DFT results

* MnV2TeO7 in P-1: r²SCAN theoretical density 4.62 g cm⁻³, formation energy ΔE_cp relative to the most competing phases 18 meV atom⁻¹, crystal binding energy relative to isolated atoms 5.30 eV/atom
* Ca2Cu3Ga6 in R-3c: r2SCAN-L theoretical density 5.98 g cm⁻³